Compound & Space group & Theory & Result & experiment \\
\hline
CrVO4-type GaPO4 & Cmcm & r²SCAN & D$_{calc}$ 4.43 g/cm^3; formation energy with respect to competing phases 29 meV/atom; cohesive energy 5.21 eV atom⁻¹ & GaPO4 (trigonal, P3121): density 3.567 g/cm³ \\
CsLaW2O8 & I-4 & r²SCAN & D$_{calc}$ 6.49 g/cm^3; formation energy with respect to competing phases 91 meV/atom; cohesive energy 6.28 eV atom⁻¹ & - \\
mercury bromide (HgBr) & I4/mmm, no. 139 & r2SCAN+rVV10 & D$_{calc}$ 7.80 g/cm^3; cohesive energy 1.60 eV atom⁻¹ & density 7.51 g/cm³ \\
lanthanum rhodium arsenide (LaRhAs) & I4$_{1}$md, no. 109 & r²SCAN & D$_{calc}$ 7.96 g/cm^3; formation energy with respect to competing phases -1 meV/atom; cohesive energy 5.37 eV atom⁻¹; density of states at the Fermi level 0.49 per eV per atom & - \\
LaPtSb & P63mc & r²SCAN & D$_{calc}$ 9.90 g/cm^3; formation energy with respect to competing phases -96 meV/atom; cohesive energy 5.38 eV atom⁻¹; density of states at the Fermi level 0.20 per eV per atom & - \\
Bi2 O2 Se1 & P$\bar{3}$, no. 147 & r²SCAN & D$_{calc}$ 8.37 g/cm^3; formation energy with respect to competing phases 40 meV/atom; cohesive energy 3.56 eV atom⁻¹ & - \\
cobalt nickel beryllium silicide (CoNiBeSi$_{2}$) & P3m1, no. 156 & r²SCAN & D$_{calc}$ 5.51 g/cm^3; formation energy with respect to competing phases -9 meV/atom; cohesive energy 4.96 eV atom⁻¹; density of states at the Fermi level 0.22 per eV per atom & - \\
Cl4 I3 O4 Tb5 & R$\bar{3}$, no. 148 & r2SCAN+rVV10 & D$_{calc}$ 5.46 g/cm^3; formation energy with respect to competing phases 36 meV/atom & - \\
PdGaGe & F-43m & r2SCAN+rVV10 & D$_{calc}$ 7.92 g/cm^3; formation energy with respect to competing phases 124 meV/atom; cohesive energy 4.16 eV atom⁻¹; density of states at the Fermi level 0.28 per eV per atom & - \\
β-CsSnI$_{3}$ & - & r2SCAN+rVV10 & D$_{calc}$ 4.57 g/cm^3; formation energy with respect to competing phases 20 meV/atom; cohesive energy 2.77 eV atom⁻¹ & - \\
lithium beryllium fluoride (LiBe$_{2}$F$_{5}$) & C2, no. 5 & r²SCAN & D$_{calc}$ 2.31 g/cm^3; formation energy with respect to competing phases 63 meV/atom; cohesive energy 5.06 eV atom⁻¹ & - \\
Li-Pt-Al compound Li$_{2}$Pt$_{3}$Al$_{6}$ & Immm, no. 71 & r²SCAN & D$_{calc}$ 7.80 g/cm^3; formation energy with respect to competing phases -12 meV/atom; cohesive energy 4.73 eV atom⁻¹; density of states at the Fermi level 0.28 per eV per atom & - \\